First-principles data

crystal & symmetry & system & functional & result \\
\hline
Lu$_2$MgSiO$_6$ & I4/m & - & r2SCAN & average volume per atom 10 Å³/atom \\
copper tantalum sulfide (Cu$_3$TaS$_4$) & P$\bar{4}$3m & - & TM & average volume per atom 18 Å³/atom \\
tin germanide SnGe & P6$_3$mc & uniaxial strain ∥ [0001]: -0.5% & r2SCAN & theoretical energy band gap 0.0 eV \\
HfSnSi$_2$O$_7$ & C2 & - & optPBE-vdW & formation energy from the elements -2.9 eV atom⁻¹ \\